Computed values

LDA gives PtNi4 intermetallic in I4/m, #87 a DOS within ~0.4 eV of EF of 1.529 states/eV per atom, a spin polarisation in the vicinity of the Fermi level of -55.40 % and a max. atomic spin moment ms of 0.671 μ_B.
v2-sregTM gives Pt4Ag2InGa intermetallic in P4/mmm, #123 (1 + 1 superlattice) a DOS within ~0.4 eV of EF of 0.269 states/eV per atom.